Simulation summary

Within r2SCAN+rVV10, the reaction SiMe3(NMe2) → C5H14NSi* + H* (by C-H scission, on the surface's metal atoms; SiMe3(NMe2) = (dimethylamino)trimethylsilane) on uncovered cubic TaN(100) in a distorted form (1.54 nm² of surface per supercell) (remark: a structure isn't fully relaxed; the ideal slab's distortion is peculiar to this cell) is found to have a q_Bader of the reacting Ta atom at the transition state of 1.82 e, a q_Bader of the reacting C atom at the transition state of -1.07 e and a q_Bader of the reacting H atom at the transition state of -0.12 e.